crystal; case; method; remark; result
InGaZnO4 in the amorphous phase; In atom (bonded to 6 O at 2.05 to 2.28 Å), defect-free quenched configuration #6; LAK on r2SCAN geometries; "such values missed their lab check, which had only other elements; a learned potential made the glass"; ¹¹⁵In NQCC (C_Q) 200 MHz
amorphous mixed oxide of indium, gallium and zinc in the atomic proportions 10:1:1; "In atom (bonded to 5 O; 3.27 Å from the defect) at interstitial H (charge -1; as H on metal; nearest metals In at 2.0 Å, In at 2.0 Å, In at 2.5 Å, In at 3.0 Å and Zn at 3.1 Å)"; r2SCAN meta-GGA; "such values missed their lab check, which had only other elements; a learned potential made the glass; usually not the lowest form at this charge; the sign means little, as η is near 1"; "¹¹⁵In NQCC (C_Q) 207 MHz; EFG tensor asymmetry 0.94"
amorphous In-Ga-Zn oxide (In:Ga:Zn = 2:1:1); "In atom (bonded to 6 O; 2.63 Å from the defect) at interstitial H (charge -1; as a hydroxyl; nearest metals In at 2.6 Å, Zn at 2.6 Å, In at 2.6 Å, In at 2.6 Å and Zn at 2.7 Å)"; HSE06 on r2SCAN geometries; "such values missed their lab check, which had only other elements; a learned potential made the glass; it may ionize in a larger cell; metals trap two of the electrons, and in HSE06 such forms are almost never as stable as charge +1"; ¹¹⁵In NQCC (C_Q) -234 MHz
amorphous InZnO_x (In/Zn = 2/1); "In atom (bonded to 5 O; 3.51 Å from the defect) at an O vacancy (charge +2; the missing O was bonded to 3 In; nearest metals In at 2.1 Å, In at 2.6 Å, In at 3.4 Å, In at 3.5 Å and In at 3.5 Å)"; r2SCAN meta-GGA; "such values missed their lab check, which had only other elements; a learned potential made the glass"; "¹¹⁵In NQCC (C_Q) 182 MHz; EFG tensor asymmetry 0.78"
amorphous InGaO_x (In/Ga = 1/1); "In atom (bonded to 6 O; 3.55 Å from the defect) at an O vacancy holding one H (charge +1; as H on metal; the missing O was bonded to 2 In and 1 Ga; nearest metals In at 1.8 Å, In at 2.0 Å, Ga at 2.8 Å, In at 3.6 Å and Ga at 3.7 Å)"; HSE06 on r2SCAN geometries; "such values missed their lab check, which had only other elements; a learned potential made the glass; includes a lasting rearrangement of the glass"; ¹¹⁵In NQCC (C_Q) -138 MHz
amorphous mixed oxide of indium, gallium and zinc in the atomic proportions 4:2:3; "In atom (bonded to 6 O; 3.45 Å from the defect) at interstitial H (charge -1; as H on metal; nearest metals Zn at 1.6 Å, In at 1.9 Å, In at 2.4 Å, In at 3.1 Å and In at 3.2 Å)"; LAK on r2SCAN geometries; "such values missed their lab check, which had only other elements; a learned potential made the glass; usually not the lowest form at this charge; includes a lasting rearrangement of the glass"; ¹¹⁵In NQCC (C_Q) -125 MHz
amorphous In-Zn oxide (In:Zn = 1:2); In atom (bonded to 6 O at 2.07 to 2.60 Å), defect-free, quenched sample 1; r2SCAN with semicore states; "such values missed their lab check, which had only other elements; a learned potential made the glass"; ¹¹⁵In NQCC (C_Q) 396 MHz
amorphous mixed oxide of indium, gallium and zinc in the atomic proportions 3:1:2; "In atom (with a share of the trapped electrons; neighbours O at 2.06, 2.15 and 2.16 Å; nearest metal In at 2.87 Å; 1.28 Å from the defect) at an O vacancy holding one H (charge -1; as H on metal; the missing O was bonded to 2 In and 2 Zn; nearest metals In at 1.3 Å, In at 1.7 Å, In at 2.8 Å, Zn at 3.8 Å and Ga at 3.8 Å)"; r2SCAN meta-GGA; "such values missed their lab check, which had only other elements; a learned potential made the glass; metals trap two of the electrons, and in HSE06 such forms are almost never as stable as charge +1"; "¹¹⁵In NQCC (C_Q) 379 MHz; EFG tensor asymmetry 0.51"
amorphous mixed oxide of indium, gallium and zinc in the atomic proportions 2:1:2; "In atom (bonded to 6 O; 2.66 Å from the defect) at interstitial H (charge -1; as H on metal; nearest metals Ga at 1.7 Å, Ga at 1.8 Å, In at 2.7 Å, Zn at 3.0 Å and Ga at 3.3 Å)"; HSE06 on r2SCAN geometries; "such values missed their lab check, which had only other elements; a learned potential made the glass; usually not the lowest form at this charge"; ¹¹⁵In NQCC (C_Q) 179 MHz
amorphous InZnO_x (In/Zn = 5/1); In atom (bonded to 5 O at 2.07 to 2.26 Å), defect-free quenched configuration #1; LAK on r2SCAN geometries; "such values missed their lab check, which had only other elements; a learned potential made the glass"; ¹¹⁵In NQCC (C_Q) -153 MHz
amorphous mixed oxide of indium, gallium and zinc in the atomic proportions 3:1:1; "In atom (with a share of the trapped electrons; neighbours O at 2.15, 2.18, 2.21, 2.22 and 2.25 Å; nearest metal In at 2.89 Å; 2.55 Å from the defect) at interstitial H (charge -1; as a hydroxyl; nearest metals Zn at 2.3 Å, Zn at 2.5 Å, In at 2.5 Å, In at 2.8 Å and Ga at 3.0 Å)"; r2SCAN meta-GGA; "such values missed their lab check, which had only other elements; a learned potential made the glass; metals trap two of the electrons, and in HSE06 such forms are almost never as stable as charge +1; includes a lasting rearrangement of the glass"; "¹¹⁵In NQCC (C_Q) 132 MHz; EFG tensor asymmetry 0.76"